Within DFT-r2SCAN, MnCo4 in I4/m is found to have a 3d-projected electron count per Mn site in the occupied bands of 5.8, an occupied Mn 3d band center relative to the Fermi level of -2.37 eV, a 3d-projected electron count per Co site in the occupied bands of 7.8 and an occupied Co 3d band center relative to the Fermi level of -2.68 eV.
Within r²SCAN+rVV10, CsAgPb2Cl7 in I-4m2 is found to have a 6p-projected electron count per Pb site in the occupied bands of 1.4, a 3p-projected electron count per Cl site in the occupied bands of 5.5 and an occupied Cl 3p band center relative to the Fermi level of -2.30 eV.
Sc2CS in P6_3/mmc was studied in DFT-r2SCAN, where its 3d-projected electron count per Sc site in the occupied bands equals 1.7, its 2p-projected electron count per C site in the occupied bands equals 3.6, its occupied C 2p band center relative to the Fermi level equals -1.66 eV, its 3p-projected electron count per S site in the occupied bands equals 4.8 and its occupied S 3p band center relative to the Fermi level equals -3.80 eV.
Bi6CdO4(PO4)4 in P-1 was studied in DFT-r2SCAN, where its 6s-projected electron count per Bi site in the occupied bands equals 1.8, its DOS-weighted average of E − E_VBM over occupied Bi 6s states equals -7.84 eV, its 6p-projected electron count per Bi site in the occupied bands equals 1.3, its DOS-weighted average of E − E_VBM over occupied Bi 6p states equals -3.68 eV, its 4d-projected electron count per Cd site in the occupied bands equals 10 and its DOS-weighted average of E − E_VBM over occupied Cd 4d states equals -6.51 eV.
Within r²SCAN+rVV10, C12H12Cl3NO2 in P-1 is found to have a 2p-projected electron count per C site in the occupied bands of 2.6, a DOS-weighted average of E − E_VBM over occupied C 2p states of -5.25 eV, a 1s-projected electron count per H site in the occupied bands of 0.7, a DOS-weighted average of E − E_VBM over occupied H 1s states of -4.98 eV, a 2p-projected electron count per O site in the occupied bands of 4.5 and a DOS-weighted average of E − E_VBM over occupied O 2p states of -3.86 eV.
Within DFT-r2SCAN, Au5SnGe in P4/mmm is found to have a 5d-projected electron count per Au site in the occupied bands of 9.7, an occupied Au 5d band center relative to the Fermi level of -4.61 eV, a 5s-projected electron count per Sn site in the occupied bands of 1.7, an occupied Sn 5s band center relative to the Fermi level of -7.00 eV, a 5p-projected electron count per Sn site in the occupied bands of 2.8 and an occupied Sn 5p band center relative to the Fermi level of -3.96 eV.
MgAgZn2 in I-4m2 was studied in DFT-r2SCAN, where its 4d-projected electron count per Ag site in the occupied bands equals 9.9, its occupied Ag 4d band center relative to the Fermi level equals -5.66 eV, its 3d-projected electron count per Zn site in the occupied bands equals 10 and its occupied Zn 3d band center relative to the Fermi level equals -7.85 eV.
Within DFT-r2SCAN, La7Ir2Te2 in Imm2 is found to have a 5d-projected electron count per La site in the occupied bands of 2.2, an occupied La 5d band center relative to the Fermi level of -1.91 eV, a 4f-projected electron count per La site in the occupied bands of 0.2, an occupied La 4f band center relative to the Fermi level of -1.88 eV, a 5d-projected electron count per Ir site in the occupied bands of 8.0 and an occupied Ir 5d band center relative to the Fermi level of -2.58 eV.
Within DFT-r2SCAN, LaRhAs in P6_3/mmc is found to have a 4s-projected electron count per As site in the occupied bands of 1.5, an occupied As 4s band center relative to the Fermi level of -11.09 eV, a 4p-projected electron count per As site in the occupied bands of 3.7 and an occupied As 4p band center relative to the Fermi level of -3.24 eV.
GaSe2 in P-1 was studied in r²SCAN+rVV10, where its 4s-projected electron count per Ga site in the occupied bands equals 1.0, its DOS-weighted average of E − E_VBM over occupied Ga 4s states equals -7.75 eV, its 4p-projected electron count per Ga site in the occupied bands equals 1.7, its 4p-projected electron count per Se site in the occupied bands equals 4.3 and its DOS-weighted average of E − E_VBM over occupied Se 4p states equals -3.31 eV.
Within r²SCAN+rVV10, CaLa2YSb4 in P2/m is found to have a 5p-projected electron count per Sb site in the occupied bands of 4.0 and an occupied Sb 5p band center relative to the Fermi level of -1.27 eV.
CdH2SCl2 in Cmc21 was studied in r²SCAN+rVV10, where its 4d-projected electron count per Cd site in the occupied bands equals 10, its DOS-weighted average of E − E_VBM over occupied Cd 4d states equals -6.72 eV, its 1s-projected electron count per H site in the occupied bands equals 0.6, its DOS-weighted average of E − E_VBM over occupied H 1s states equals -4.87 eV, its 3p-projected electron count per S site in the occupied bands equals 4.4 and its DOS-weighted average of E − E_VBM over occupied S 3p states equals -2.97 eV.